formula & symmetry & system & theory & remark & isotropic ¹⁷⁷Hf hyperfine coupling a [MHz] & axial ¹⁷⁷Hf hyperfine coupling b (A∥ = a + 2b) [MHz] \\
\hline
monoclinic hafnium(IV) oxide & P2$_1$/c & pair made of a Hf vacancy and a W atom occupying a Hf lattice site, charge -3, spin 1/2, about C1 symmetry, nucleus: Hf with 7 O at 1.92 to 2.32 Å, 3.98 Å from the atom with the most spin & PBEsol on HSE06 geometries & hardly checked against measurements for such a metal; the isotropic part lacks core polarization & 5.42 & 0.40 \\